{"compound": "lanthanum disilicide", "space_group": "P6/mmm", "method": "PET-OMat-S (machine-learned potential)", "lowest zone-center optical phonon frequency (negative if imaginary) [1/cm]": 99.66}
{"compound": "MnCo2Ge", "space_group": "Fm-3m", "method": "r2SCAN meta-GGA", "lowest zone-center optical phonon frequency (negative if imaginary) [1/cm]": 222.7}
{"compound": "PtNiCu2", "space_group": "C2/m", "method": "DFT (PBE)", "lowest zone-center optical phonon frequency (negative if imaginary) [1/cm]": 106.4}
{"compound": "Ce2ZrO6", "space_group": "Immm", "method": "DFT (PBE)", "lowest zone-center optical phonon frequency (negative if imaginary) [1/cm]": 45.88, "mean electronic dielectric constant ε_∞": 7.323, "polarization-averaged long-wavelength refractive index": 2.706}
{"compound": "HfVN2", "space_group": "P-6m2", "method": "PET-OMAD-S (machine-learned potential)", "lowest zone-center optical phonon frequency (negative if imaginary) [1/cm]": 168.4}
{"compound": "AuYTe2", "space_group": "P3m1", "method": "PET-OMat-S (machine-learned potential)", "remark": "doubtful: it relaxed to a cell whose proportions differ from the given one's by over 8%", "lowest zone-center optical phonon frequency (negative if imaginary) [1/cm]": 47.48}
{"compound": "cobalt mononitride", "space_group": "F-43m", "system": "-3.6% uniaxial strain along [111], other dimensions held", "method": "DFT (PBE)", "lowest zone-center optical phonon frequency (negative if imaginary) [1/cm]": 640.6}
{"compound": "AgCu2Sn", "space_group": "Pmm2", "method": "MACE-MPA-0 (machine-learned potential)", "lowest zone-center optical phonon frequency (negative if imaginary) [1/cm]": 50.54}
{"compound": "KLaHfZrO6", "space_group": "I-4", "method": "DFT (PBE)", "lowest zone-center optical phonon frequency (negative if imaginary) [1/cm]": -94.06}
{"compound": "BiIn2GaO6", "space_group": "R3", "method": "MACE-MPA-0+D3(BJ) (machine-learned potential)", "lowest zone-center optical phonon frequency (negative if imaginary) [1/cm]": 108.9}
{"compound": "Sc2PbSnO6", "space_group": "R-3", "method": "MACE-MPA-0 (machine-learned potential)", "lowest zone-center optical phonon frequency (negative if imaginary) [1/cm]": 51.31}
{"compound": "PbSnSSe", "space_group": "Pmm2", "system": "+1.5% shear strain between [010] and [100]", "method": "DFT (PBE)", "lowest zone-center optical phonon frequency (negative if imaginary) [1/cm]": 26.39}
{"compound": "SrPtSb", "space_group": "P-6m2", "system": "on the lattice of BaPtSb", "method": "PET-MAD-S 1.6 (machine-learned potential)", "lowest zone-center optical phonon frequency (negative if imaginary) [1/cm]": 48.35}
{"compound": "Cd2SeTe", "space_group": "P-4m2", "method": "PBE+D4", "lowest zone-center optical phonon frequency (negative if imaginary) [1/cm]": 33.53}
{"compound": "In2Cu", "space_group": "Fm-3m", "method": "DFT (PBEsol)", "lowest zone-center optical phonon frequency (negative if imaginary) [1/cm]": 124.5}
{"compound": "KI", "space_group": "Pm-3m", "system": "+2.4% biaxial strain in the (110) plane", "lab value": "unstrained KI (cubic, Fm-3m): electronic permittivity = 2.7, refractive index = 1.665 (single crystal, at 589 nm, 298 K)", "method": "DFT (PBE)", "lowest zone-center optical phonon frequency (negative if imaginary) [1/cm]": 44.87, "mean electronic dielectric constant ε_∞": 3.173, "polarization-averaged long-wavelength refractive index": 1.781}